CuSnO2 (space group P4/nmm) by DFT-LDA → formation energy -1.0 eV/atom
W3MoSSe7 (space group P3m1) by PET-OMat-S (machine-learned potential) (remark: doubtful: it includes the strain energy of another functional's geometry) → formation energy -0.6 eV/atom
V11CrB8 (space group P2/m) by GGA-PBE → formation energy -0.7 eV/atom
layered perovskite KLaTiO4 by SCAN (remark: doubtful: it includes the strain energy of another functional's geometry) → formation energy -3.4 eV/atom
CaMn2F10 (space group C2) by PBE+U → formation energy -2.9 eV/atom
Al4PAs3 (space group Cm), Cm chemical order, 46% hetero-pairs by PET-OMAD-S (machine-learned potential) → formation energy -0.5 eV/atom
CoCu (space group P-6m2) by GGA-PBE → formation energy 0.1 eV/atom
CsRbPb2Br6 (space group P4/mmm) by PBE+D3(BJ) (remark: doubtful: it includes the strain energy of another functional's geometry) → formation energy -1.5 eV/atom
Pb3ZrTi2O9 (space group Pm) by DFT-LDA (remark: doubtful: it includes the strain energy of another functional's geometry) → formation energy -2.7 eV/atom
Ta5Al2C3 (space group R-3m) by GGA-PBEsol (remark: doubtful: it includes the strain energy of another functional's geometry) → formation energy -0.6 eV/atom
Ga6N3P2As (space group P3m1) by GGA-PBEsol → formation energy -0.2 eV/atom
NbSe2F (space group Amm2) by DFT-LDA → formation energy -1.2 eV/atom
Nb4TaN5 (space group I4/mmm) by DFT-LDA (remark: doubtful: it includes the strain energy of another functional's geometry) → formation energy -1.4 eV/atom
TaVC (space group P3m1) by PET-OMat-S (machine-learned potential) → formation energy -0.5 eV/atom
WMoS2Se2 (space group P3m1) by rev-vdW-DF2 → formation energy -0.8 eV/atom
K2SnGeO4 (space group C2) by DFT-LDA → formation energy -1.9 eV/atom
Ge3Si3N8 (space group R-3m) by GGA-PBE → formation energy -0.4 eV/atom
MnRhB2P2 (space group Pm) by GGA-PBEsol → formation energy -0.2 eV/atom
Ca3SO6 (space group P21/m) by MACE-MPA-0 (machine-learned potential) (remark: doubtful: it includes the strain energy of another functional's geometry) → formation energy -2.6 eV/atom
Co2Pd3Si10 (space group I4/mmm) by GGA-PBE (remark: doubtful: it includes the strain energy of another functional's geometry) → formation energy -0.3 eV/atom
CoNiSi4 (space group R-3m) by r2SCAN+rVV10 → formation energy -0.4 eV/atom
ZrZn2Al (space group P4/mmm) by rSCAN (remark: doubtful: it includes the strain energy of another functional's geometry) → formation energy -0.4 eV/atom
InGaAl2O6 (space group Cm) by GGA-PBE (remark: doubtful: it includes the strain energy of another functional's geometry) → formation energy -2.2 eV/atom
Fe2PtNi9 (space group P4/mmm) by PET-OMat-S (machine-learned potential) → formation energy -0.1 eV/atom
zincblende SnC by PET-MAD-S 1.6 (machine-learned potential) (remark: doubtful: it includes the strain energy of another functional's geometry) → formation energy 0.7 eV/atom
cubic Cs3Sb (space group Fm-3m) by DFT-LDA → formation energy -0.5 eV/atom
CsCuVF6 (space group C2/c) by PBE+U → formation energy -2.8 eV/atom
TaSi5C6 (space group P3m1) by PET-OMat-S (machine-learned potential) → formation energy -0.1 eV/atom
Hf2Au (space group I4/mmm) by MACE-MPA-0 (machine-learned potential) → formation energy -0.4 eV/atom
TiS (space group P-6m2) by MACE-MPA-0 (machine-learned potential) → formation energy -1.4 eV/atom; vs observed: TiS (hexagonal, P63/mmc): formation enthalpy = -269 kJ/mol (298 K)
CsRbIn2Cl6 (space group F-43m) by r2SCAN meta-GGA → formation energy -1.7 eV/atom
Ga2AlSbAs2 (space group I-4m2) by r2SCAN meta-GGA → formation energy -0.4 eV/atom